the reaction Ru(CH2CHCH2)2(cod)* → Ru(cyclo[CCH2CH2CHCHCH2CH2CH])(CH2CHCH2)2* + H* on Ru(0001) precovered with 7.5 CO per nm², 1.59 nm² cell, cod: 1,5-cyclooctadiene by r²SCAN+rVV10//rev-vdW-DF2 (remark: the same calculation in rev-vdW-DF2 missed its lab check on clean surfaces' barriers; the barrier may be too high, as the path starts above the reactants' lowest state) -> intrinsic activation energy of the surface step, from the adsorbed reactant 1.66 eV
Nb monomer at an A step (square microfacet) on Pt(111) by transition-state theory on PBEsol (remark: the same calculation in r2SCAN+rVV10 missed its lab check on barriers; the adatom is metastable, as it's lower once it enters or rearranges the surface) -> k$_{hop}$,down per path (T = 25 °C) 6.3e-10 s⁻¹, k$_{hop}$,down per path (T = 100 °C) 1.5e-05 s⁻¹, k$_{hop}$,down per path (T = 250 °C) 1.5 s⁻¹, k$_{hop}$,down per path (T = 400 °C) 860 s⁻¹
amorphous In-Ga oxide (In:Ga = 1:1), Ga atom (neighbours O at 1.85, 1.86, 1.94 and 2.05 Å; H at 1.80 Å; nearest metal Ga at 2.91 Å; 1.6 Å from the defect) at an O vacancy holding one H (charge +1; as H on metal; the missing O was bonded to 1 In and 2 Ga; nearest metals Ga at 1.6 Å, In at 2.1 Å, Ga at 2.1 Å, In at 3.5 Å and Ga at 3.7 Å) by r²SCAN ΔSCF (remark: not checked against measurements; a learned potential made the glass; without the cell's charged background, about 0.2 eV higher per unit of positive charge) -> ΔE$_{B}$(Ga 2p) with respect to the pristine-film Ga average 0.42 eV
the reaction cyclo[C(CH3)(SiH2)CHCHCHCH]* → (MeCp)* + SiH2* on Si-terminated HfSi(210) (axes b < c < a) by rev-vdW-DF2 (remark: not checked against measurements) -> reaction energy with each species adsorbed separately -0.83 eV
a-In–Ga–Zn–O with cation ratio In:Ga:Zn = 2:1:2, In atom (with a share of the trapped electrons; neighbours O at 2.18 and 2.19 Å; nearest metal Zn at 3.06 Å; 3.56 Å from the defect) at interstitial H (charge -1; as a hydroxyl; nearest metals Zn at 2.4 Å, In at 2.5 Å, Zn at 2.6 Å, Zn at 3.0 Å and In at 3.0 Å) by HSE06 ΔSCF on r²SCAN geometries (remark: not checked against measurements; a learned potential made the glass; it may ionize in a larger cell; metals trap two of the electrons, and in HSE06 such forms are almost never as stable as charge +1; includes a lasting rearrangement of the glass; without the cell's charged background, about 0.2 eV higher per unit of positive charge) -> ΔE$_{B}$(In 3d) with respect to the pristine-film In average -0.67 eV
α-Al2O3 in R-3c, Ge on Al's site next to Zn on Al's site, charge -1, spin 1/2, about C3 symmetry, nucleus: Al with 6 O at 1.83 to 1.99 Å, 2.82 Å from the atom with the most spin, mean of 3 alike by r²SCAN on HSE06 geometries (remark: this charge is never the stable one; the isotropic part lacks core polarization) -> isotropic component of the aluminum-27 hyperfine interaction -4.02 MHz, ²⁷Al dipolar hyperfine coupling b (A$_{∥}$ = a$_{iso}$ + 2b) 0.48 MHz
subsurface interstitial N under the Rh(100) surface, the most weakly bound atom of an adsorbed layer of 10.4 N atoms/nm² (6 per cell), with the others left on the surface, most stable site up to 2.15 Å deep by rev-vdW-DF2 (remark: a whole plane shifted sideways, so it may depend on the slab's size; metastable, as a structure with one of the layer's atoms under the surface lies lower) -> magnitude of the largest host-atom displacement from all N in the simulation cell 0.97 Å, lattice distortion energy of the host per cell, induced by all N atoms together 4.45 eV
an O vacancy near the interface of SiO2 on 4H-SiC(1-100), 0.4 Å into the amorphous SiO2 from interface 1, at a site bonded to 2 Si by HSE (remark: one site in one model; its rebonding leaves an atom further out short of a bond; involves a charge that breaks a bond of the interface's own; this method missed its lab check; includes rebonding) -> ΔQ between the relaxed geometries of charge states 0 and -1 13.0 amu^½ Å
oxygen vacancy near the a-HfO$_{2}$/a-SiO$_{2}$ interface, 0.8 Å into the amorphous SiO2 from interface 1 by TASK (remark: one site in one model; shallow levels aren't counted; a nearby site is lower; a lower state of another sort isn't counted; includes a wider rearrangement of the stack) -> thermodynamically stable charge state with E$_{F}$ at the valence band maximum of amorphous HfO$_{2}$ 2 e, stable defect charge for the Fermi level at the bottom of the conduction band of amorphous HfO$_{2}$ -2 e
a-In–Ga–Zn–O with cation ratio In:Ga:Zn = 3:2:1, Zn atom (bonded to 4 O; to 5 O without the defect; 2.37 Å from the defect) at interstitial H (charge -1; as a hydroxyl; nearest metals Zn at 2.4 Å, Ga at 2.4 Å, Ga at 2.5 Å, Ga at 2.7 Å and In at 2.9 Å) by HSE06 on r²SCAN geometries (remark: such values missed their lab check; a learned potential made the glass; metals trap two of the electrons, and in HSE06 such forms are almost never as stable as charge +1; includes a lasting rearrangement of the glass) -> nuclear quadrupole coupling constant C_Q of ⁶⁷Zn -25.7 MHz
AlN(10$\bar{1}$0) with 1 ML OH atop surface Al and 1 ML H atop surface N (one per site), band of the antisymmetric Al-N stretch of NH bonded to three Al (9 modes per cell), 0.9 nm² cell by r²SCAN+rVV10 (remark: not checked against measurements) -> infrared band strength per cell for out-of-plane polarisation 1.9 km/mol
clean β-Si$_{3}$N$_{4}$(0001) surface, surface N atom (bonded to 2 Si, and to C and Mg of the adsorbate; 0.5 Å below the adsorbate-free surface's top heavy atom) beside reacted MgCp2 (split into C5H5Mg (on N and Si) and C5H5 (on Si)), coverage 0.67 per nm² by PBEsol ΔSCF on r²SCAN+rVV10 geometries (remark: its lab check passed, but had no case like this; the surface is metastable, as it has a lower form; other products may be lower) -> N 1s BE (vs. E$_{vac}$ of the adsorbate-free surface, one-point calibration to experiment) 403.72 eV, binding energy offset of the nitrogen 1s photoemission peak from the substrate's own peak 0.91 eV
interstitial sulfur just below the palladium (100) surface, 1.6 S atoms/nm², most stable site up to 2.15 Å deep by rev-vdW-DF2 (remark: a host atom moved far off its site) -> frequency ν of the softest of the three localized S modes with the host held fixed 268 cm-1, vibrational wavenumber of S in the frozen host (intermediate mode of three) 270 cm-1, ν$_{max}$(S) (highest of 3 modes, fixed host) 405 cm-1
Si$_{2}$H$_{6}$ on OH/H-terminated Ge(100)-(2×1), one of each per dimer, with the OH groups all on one side of the dimer row, coverage 0.78 per nm², reacted: split into SiOH3 (with OH from the surface, on Ge) and SiH4 (unbound), 1 Si-H and 1 Si-Si bonds opened and 1 Si-H bond formed by r²SCAN+rVV10 (remark: not checked against measurements; other products may be lower) -> reactive adsorption energy from the gas (negative if exothermic) -1.47 eV
amorphous indium-zinc oxide (2:1 In:Zn), O atom (bonded to 3 In and 1 Zn at 2.04 to 2.17 Å) (the lower in coupling of 2 such), defect-free, quenched sample 5 by r²SCAN with semicore states (remark: such values missed their lab check; a learned potential made the glass; the sign means little, as η is near 1) -> electric quadrupole coupling constant C_Q of the O-17 nucleus 0.90 MHz
amorphous Ga-Zn oxide (Ga:Zn = 1:5), Zn atom (bonded to 4 O; 3.68 Å from the defect) at interstitial H (charge -1; as H on metal; nearest metals Zn at 1.6 Å, Zn at 1.7 Å, Zn at 2.5 Å, Zn at 3.0 Å and Ga at 3.0 Å) by LAK on r²SCAN geometries (remark: such values missed their lab check; a learned potential made the glass; usually not the lowest form at this charge; includes a lasting rearrangement of the glass) -> nuclear quadrupole coupling constant C_Q of ⁶⁷Zn -34.4 MHz
pristine monoclinic HfO$_{2}$($\bar{1}$11), Co atom (in C12H10Co2O6; bonded to 6 C and Co) of reacted dicobalt hexacarbonyl tert-butylacetylene (rearranged), coverage 0.76 per nm² by r²SCAN ΔSCF on r²SCAN+rVV10 geometries (remark: not checked against measurements; other products may be lower; less sure for a transition metal in a compound) -> initial-state part of the Co 2p3/2 shift (relative to Co bonded to 5 C and Co in gaseous CCTBA) 0.82 eV
the gas-phase oxygen transfer Pt(CH3)2(CO)2 + N2O → PtO(CH3)2(CO)2 + N2 by PW6B95-D3(BJ)//ωB97X-D3(BJ) (remark: the same calculation in ωB97M-V missed its lab check on activation energies; a far lower saddle may exist) -> ΔH‡(298 K) relative to separated reactants on the singlet surface 225.2 kJ/mol
diamond cubic Si in Fd-3m, interstitial Ru, neutral, 2 unpaired electrons by PBEsol (partly with r²SCAN force constants) + T-matrix and Boltzmann transport (remark: the same calculation in r2SCAN missed its lab check; leaves out scattering by the defect's spin or reorientation; from a small supercell, whose images affect the defect strongly) -> lattice thermal conductivity at 300 K for a defect concentration of 1 × 10¹⁷ cm⁻³ 131 W/mK, k$_{L}$ (300 K, defect conc. 1e18 cm⁻³) 126 W/mK, κ$_{lat}$(300 K) at a defect concentration of 1×10¹⁹ cm⁻³ 103 W/mK, phononic thermal conductivity at 300 K with 1 × 10²⁰ defects per cubic centimeter 56.4 W/mK
α-cristobalite SiO$_{2}$(101) surface with 4.9 single silanol groups per nm², C atom (in C2H6Ga; bonded to 3 H and C) of the adsorbed product of the step O-GaEt2* → O-GaHEt* + CH2=CH2 (earlier: GaEt3 binds at O-H and loses Et as C2H6), coverage 0.61 per nm² by r²SCAN ΔSCF on r²SCAN+rVV10 geometries (remark: not checked against measurements; the product may have lower forms) -> shift in carbon 1s binding energy from that of carbon bonded to 3 H and one C in gaseous triethylgallium (TEG) -0.41 eV, initial-state part of the C 1s shift (relative to C bonded to 3 H and C in gaseous GaEt3) 0.21 eV, screening contribution to the C 1s CLS vs. C bonded to 3 H and C in gas-phase triethylgallium -0.62 eV
cubic GaAs in #216, Cd_Ga at the Ga core of the 90° Shockley partial dislocation, Burgers vector 1/6⟨112⟩, line along ⟨110⟩, glide plane (111), core structure: glide set, with the double-period reconstruction, one defect per 16.0 Å of line by HSE06 on r²SCAN geometries (remark: not checked against measurements) -> ground-state charge of the core-segregated defect with E$_{F}$ at the middle of the band gap 1 e, stable q (bulk site, E$_{F}$ − E$_{V}$ = E$_{g}$/2) -1 e
pristine tantalum (110) substrate, N atom (in C6H18N3Si; bonded to 2 C and Si) of reacted SiH(NMe2)3 (split into C6H18N3Si (on Ta) and H (on Ta)), coverage 0.81 per nm² by RPBE ΔSCF on r²SCAN+rVV10 geometries (remark: its lab check passed, but had no case like this; other products may be lower) -> E$_{B}$(N 1s) (E$_{F}$ = 0, calibrated to one experimental line) 398.53 eV
a-In–Ga–Zn–O with cation ratio In:Ga:Zn = 1:4:1, O atom (bonded to 2 Ga and 1 Zn at 1.82 to 1.93 Å), defect-free, quenched sample 8 by r²SCAN with semicore states (remark: such values missed their lab check; a learned potential made the glass) -> electric quadrupole coupling constant C_Q of the O-17 nucleus 4.30 MHz
a-In–Ga–Zn–O with cation ratio In:Ga:Zn = 1:3:6, O atom (bonded to 1 In and 3 Zn; 2.61 Å from the defect) at interstitial H (charge +1; as a hydroxyl; nearest metals Zn at 2.4 Å, Zn at 2.4 Å, Zn at 2.5 Å, In at 2.8 Å and Ga at 2.8 Å) by HSE06 on r²SCAN geometries (remark: such values missed their lab check; a learned potential made the glass; includes a lasting rearrangement of the glass) -> electric quadrupole coupling constant C_Q of the O-17 nucleus 2.70 MHz